Simulation summary

Q: What does HSE06 with spin-orbit coupling give for SrGaGeH in P3m1, No. 156?
A: The computed bandgap energy is 0.9 eV.

Task: estimate the r2SCAN with spin-orbit coupling result for PbLuCuS$_3$ in Cmcm, No. 63.
Answer: spin splitting at the top of the valence band with the r2SCAN meta-GGA 0.000 meV, r2SCAN Rashba coefficient α$_R$ at the valence band maximum 0.00 eV Å, spin splitting at the bottom of the conduction band with the r2SCAN meta-GGA 0.000 meV, r²SCAN conduction-band-edge Rashba constant 0.00 eV Å and valence-band-edge valley splitting calculated with r²SCAN 0.000 meV

Q: What does r2SCAN+rVV10 give for GdPtCu$_4$ in F$\bar{4}$3m, No. 216?
A: The largest site-resolved magnetic moment is 7.10 Bohr magnetons, the μ_0M_s is 1.03 T, the absolute spin polarisation at the Fermi level is 21 % and the E(lowest non-FM order) − E(FM) is 23 meV per magnetic atom.

Q: What does r2SCAN+rVV10 give for KSc$_2$InS$_4$ in R$\bar{3}$m, No. 166?
A: The volume is 22 Å³/atom.

Task: estimate the r2SCAN result for RuBe$_2$ in P$\bar{6}$2m, No. 189.
Answer: volume 10 Å³/atom

Task: estimate the r2SCAN result for BaThO3 in Imma.
Answer: mass per unit volume 7.56 g/cm³, signed distance to the hull of all other phases (positive above) 15 meV/atom and cohesion energy 6.90 eV/atom
Measurements on BaThO3 (perovskite type) find a density of 7.68 g/cm³ (X-ray cell volume).

Q: What does r2SCAN+rVV10 give for CaPbP$_2$Se$_6$ in P2$_1$, No. 4?
A: The mass per unit volume is 5.12 g/cm³, the signed distance to the hull of all other phases (positive above) is 2 meV/atom and the cohesion energy is 3.60 eV/atom.

Q: What does r2SCAN+U give for NiPdF4 in P-421m?
A: The mass per unit volume is 5.32 g/cm³ and the signed distance to the hull of all other phases (positive above) is 17 meV/atom.